Formula	Case	Theory	Remark	Valence band maximum relative to the vacuum above [eV]	Conduction band minimum relative to the vacuum above [eV]
180°-twisted heterobilayer of SnSe2 atop HfSe2 with the stacking sequence AbC BaC	stacking written from the bottom layer up, anion sites capitalized, lattice mismatch fully accommodated by strain	rev-vdW-DF2	not checked against measurements	-5.872	-5.415